Q: What does RPBE ΔSCF on r2SCAN+rVV10 geometries give for a surface Ta atom (bonded to 5 N, and to F of the adsorbate; 0.7 Å below the adsorbate-free surface's top heavy atom; one of 3 alike) beside intact adsorbed SiF4 on adsorbate-free cubic-phase TaN(100) with structural distortion (θ = 0.65 nm⁻²) (remark: its lab check passed, but had no case like this; the thin slab distorts; the surface is metastable, as it has a lower form; partly dissociated, with a bond stretched by over 18%; the slab is probably too thin, so it may be 0.4 eV off; its calibration, in a metal, may not carry over)?
A: The Ta 4f7/2 core-level binding energy relative to E_F (calibrated against one experimental peak) is 23.90 eV.

Task: estimate the RPBE ΔSCF on r2SCAN+rVV10 geometries result for a surface Ta atom (bonded to 9 Ta, and to O and N of the adsorbate; 0.2 Å above the adsorbate-free surface's top heavy atom) beside reacted NO (split into N (on Ta) and O (on Ta)) on bare Ta(110) (coverage 0.81 per nm²) (remark: other products may be lower).
Answer: Ta 4f7/2 core-level binding energy relative to E_F (calibrated against one experimental peak) 22.35 eV and Ta 4f7/2 core-level shift with respect to the substrate line 0.79 eV